Calculated properties

compound; space group; system; method; remark; N(E) within ~0.4 eV of EF [states/eV per atom]
B1 YP; -; -; r²SCAN+SOC; doubtful: the k-mesh, or the interpolation on it, may be too coarse; 0.073
Ru2CoNiSi8; C2/m; -; MS2; -; 0.210
Pt2Th; Fd-3m; -; DFT-LDA; -; 0.780
C54 TiSi2; -; neutral missing titanium atom (VTi), 36-atom cell; DFT (PBEsol); -; 0.412